DFT results

crystal & symmetry & theory & remark & result & observed \\
\hline
Cu3Gd3Sb4 & I-43d & r2SCAN & the magnetic order is undecided & net spin moment 0.70 Bohr magnetons per atom & - \\
zinc-blende aluminium antimonide(110) surface & - & HSE06, as a correction to r2SCAN+rVV10 & - & ionization potential from the HSE06 hybrid functional 5.16 eV; HSE06 electron affinity of the most stable surface 3.46 eV & ionisation energy 5.22 eV (single crystal, (110) face, 2e+17 carriers per cm³, 300 K, p-type, photoemission threshold), electron affinity 3.65 eV (single crystal, (110) face, photoelectric threshold minus gap) \\